harmonic transition-state theory on rev-vdW-DF2 run on reaction Rh(cod)(Cp)* → Rh(cod)* + (Cp)* on Rh(111) precovered with 7.6 CO per nm², 1.57 nm² cell, cod: 1,5-cyclooctadiene (remark: this method missed its lab check on clean surfaces' barriers; the path may rise further; only an estimate, as no saddle converged; may be too fast, as any rise to the separated fragments isn't counted) finished: decadic logarithm of the forward rate coefficient in s⁻¹ at 200 °C = 8.0, decadic logarithm of the forward rate coefficient in s⁻¹ at 300 °C = 8.7, decadic logarithm of the forward rate coefficient in s⁻¹ at 400 °C = 9.3
harmonic transition-state theory on rev-vdW-DF2 run on the reaction Ir(Me-amd)(CO)2* + O* → Ir(CO)2* + CH3NC(CH3)(O)NCH3* on Ir(111) precovered with 7.4 O per nm², 1.61 nm² cell, Me-amd: N,N'-dimethylacetamidinate (remark: this method missed its lab check on clean surfaces' barriers; the barrier may be too high, as the path starts above the reactants' lowest state; a lower path may have been missed; only an estimate, as no saddle converged; may be too fast, as any rise to the separated fragments isn't counted) finished: 200 °C forward rate constant per site at unit coverages, log10(k/s⁻¹) = -7.8, 300 °C forward rate constant per site at unit coverages, log10(k/s⁻¹) = -3.7, 400 °C forward rate constant per site at unit coverages, log10(k/s⁻¹) = -0.7
harmonic transition-state theory on RPBE//rev-vdW-DF2 run on the reaction MoH2(EtCp)2* → MoH2(cyclo[C(CHCH3)CHCHCHCH])(EtCp)* + H* on Mo(110) (remark: an adsorbate's ring lies on the surface, and has nearly left its metal; it probably has a faster way to split) finished: decadic logarithm of the forward rate coefficient in s⁻¹ at 200 °C = 8.8, decadic logarithm of the forward rate coefficient in s⁻¹ at 300 °C = 9.5, decadic logarithm of the forward rate coefficient in s⁻¹ at 400 °C = 10.0, log10 of the reverse rate constant in s⁻¹ at 300 °C, per site at unit coverages = 6.8
harmonic transition-state theory on optB88-vdW//rev-vdW-DF2 run on reaction chd* → cyclo[CH2CHCHCHCHCH]* + H* on Ru(0001) precovered with 1.3 PhEt per nm², 1.59 nm² cell, PhEt: ethylbenzene, chd: 1,3-cyclohexadiene (remark: the same calculation in rev-vdW-DF2 missed its lab check on clean surfaces' barriers; may be too fast, as any rise to the separated fragments isn't counted) finished: decadic logarithm of the forward rate coefficient in s⁻¹ at 200 °C = 13.0, decadic logarithm of the forward rate coefficient in s⁻¹ at 300 °C = 13.0, decadic logarithm of the forward rate coefficient in s⁻¹ at 400 °C = 13.0
harmonic transition-state theory on RPBE//rev-vdW-DF2 run on reaction Ni(CH2CHCH2)(Cp)* → Ni(CH2CHCH)(Cp)* + H* on Al/Ni-terminated NiAl(110) precovered with 4.3 C2H5 per nm², 0.94 nm² cell (remark: the layer rearranges into a higher form than its reference, and a lower one may exist; may be too fast, as any rise to the separated fragments isn't counted; the reactant is unbound in this method, so this means little) finished: decadic logarithm of the forward rate coefficient in s⁻¹ at 200 °C = -8.3, decadic logarithm of the forward rate coefficient in s⁻¹ at 300 °C = -4.7, decadic logarithm of the forward rate coefficient in s⁻¹ at 400 °C = -2.2
harmonic transition-state theory on rev-vdW-DF2 run on C₂H₅* → C₂H₄* + H* on the Al-terminated Ni₂Al₃(101̄1) surface (remark: this method missed its lab check on barriers) finished: decadic logarithm of the forward rate coefficient in s⁻¹ at 200 °C = 0.9, decadic logarithm of the forward rate coefficient in s⁻¹ at 300 °C = 3.0, decadic logarithm of the forward rate coefficient in s⁻¹ at 400 °C = 4.5, log10 of the reverse rate constant in s⁻¹ at 300 °C, per site at unit coverages = 0.8
harmonic transition-state theory on rev-vdW-DF2 run on the reaction Al(CH3)ClI* → Al(CH3)I* + Cl* on Al/Cu-terminated θ-CuAl2(101) (remark: this method missed its lab check on barriers) finished: decadic logarithm of the forward rate coefficient in s⁻¹ at 200 °C = 12.1, decadic logarithm of the forward rate coefficient in s⁻¹ at 300 °C = 12.2, decadic logarithm of the forward rate coefficient in s⁻¹ at 400 °C = 12.3, log10 of the reverse rate constant in s⁻¹ at 300 °C, per site at unit coverages = 12.3, common logarithm of the reaction probability per molecule striking the surface from the gas at 300 °C = 0.0